First-principles data

* MgCd2Co3O6 (Cm, #8): DFT (PBEsol) density of states within about 0.4 eV of the Fermi level 0.536 states/eV per atom, spin polarisation near the Fermi level -85.77 %, largest spin moment on one atom 2.535 μB
* Co2Ni2Si7Ge (Fmm2): DFT (r2SCAN) density of states within about 0.4 eV of the Fermi level 0.190 states/eV per atom
* Ge3C (P3m1, #156), Ga_Ge (next to 4 Ge), 1 of 27 replaced: SCAN density of states within about 0.4 eV of the Fermi level 0.191 states/eV per atom
* TaGe2 (P3212, #153), H_i[0], 27-atom simulation cell: DFT (PBE) density of states within about 0.4 eV of the Fermi level 0.326 states/eV per atom
* V2CP MAX phase, Cr_V, with 25% chromium: revTPSS density of states within about 0.4 eV of the Fermi level 0.641 states/eV per atom
* tetrataenite (NiFe): DFT (PBEsol) density of states within about 0.4 eV of the Fermi level 0.796 states/eV per atom, spin polarisation near the Fermi level -25.72 %, largest spin moment on one atom 2.540 μB; vs observed: Fe0.5Ni0.5 (alloy, Fm-3m): ordered moment = 2.54 μB (single crystal, for Fe, 300 K, disordered, neutron scattering)
* WReO6 (P4/mmm), neutral Re vacancy, 32-atom cell: DFT (PBEsol) (remark: doubtful) density of states within about 0.4 eV of the Fermi level 0.435 states/eV per atom
* Co3Ni2Si10 (C2/m, #12): DFT (LDA) density of states within about 0.4 eV of the Fermi level 0.226 states/eV per atom
* PbSi5Ge3C3 (Cm, #8): DFT (r2SCAN) density of states within about 0.4 eV of the Fermi level 0.140 states/eV per atom, energy of mixing from PbSi5Ge6 and PbSi5C6 in the Cm structure 291.7 meV/atom
* Hf5C2N3 (C2/m, #12), S_N (site 1 of 2), 1 of 9 replaced: DFT (PBE) density of states within about 0.4 eV of the Fermi level 0.240 states/eV per atom
* Sr2Pd4As2SbP (P4mm, #99): MS2 density of states within about 0.4 eV of the Fermi level 0.404 states/eV per atom
* NbWSSe3 (Pmm2, #25), W_Nb[0] (next to 6 Se), 24-atom simulation cell: rVV10 density of states within about 0.4 eV of the Fermi level 0.378 states/eV per atom
* Au2CuSn3 (P-3m1, #164), Sb_Sn (site 1 of 3), with 16.7% antimony: DFT (PBE) density of states within about 0.4 eV of the Fermi level 0.390 states/eV per atom
* ZrNbO4 (P-4m2, #115), Y_Zr, 1 of 4 replaced: DFT (PBE) (remark: doubtful) density of states within about 0.4 eV of the Fermi level 0.399 states/eV per atom
* Ta5Ge3 (I4/mcm, #140), As_Ge (10-fold site), with 8.33% arsenic: DFT (r2SCAN) density of states within about 0.4 eV of the Fermi level 0.374 states/eV per atom
* TiAl2 (Cmmm): DFT (PBE) density of states within about 0.4 eV of the Fermi level 0.477 states/eV per atom